Calculated properties

We ran phonons alone in r2SCAN, at 300 K on Y3CuAl3Si2 in P-62m and found that its electron mean free path λ at 300 K (r2SCAN, with any SOC correction) is 6.3 nm and its phonon-limited electrical resistivity at 300 K is 36.05 uOhm cm.
When the (001) face of Mn6CoRu intermetallic in Cmmm is calculated with r²SCAN, the surface energy is 2.12 J m-2.